{"compound": "monoclinic HfO2", "system": "interstitial Li complexed with Sn on the Hf site (Li_i–Sn_Hf), charge 0, spin 1/2, about C1 symmetry", "method": "PBEsol on HSE06 geometries", "remark": "this charge is never the stable one", "net spin on all the Hf atoms [electrons]": 0.10, "net spin on all the Li atoms [electrons]": 0.02, "net spin on all the O atoms [electrons]": 0.53, "net spin on all the Sn atoms [electrons]": 0.34}
{"compound": "HfZrO4", "space_group": "Pc", "system": "vacant O site complexed with Si on the Hf site (Va_O–Si_Hf), polar orthorhombic phase, Hf and Zr in alternate (001) planes, charge +1, spin 1/2, on the O site with 2 Hf and 2 Zr at a mean 2.19 Å, about C1 symmetry", "method": "PBEsol on HSE06 geometries", "remark": "this charge is never the stable one", "net spin on all the Hf atoms [electrons]": 0.28, "net spin on all the O atoms [electrons]": 0.31, "net spin on all the Si atoms [electrons]": 0.00, "net spin on all the Zr atoms [electrons]": 0.41}